{"compound": "monoclinic NiSbTe4", "space_group": "#10", "system": "under biaxial strain of -1.6% in the (010) plane", "method": "PBE+D3(BJ)", "volume [A^3/atom]": 25.4}
{"compound": "orthorhombic CN7Ti8", "space_group": "#65", "system": "under biaxial strain of +2% in the (001) plane", "method": "GFN1-xTB (tight binding)", "volume [A^3/atom]": 9.5}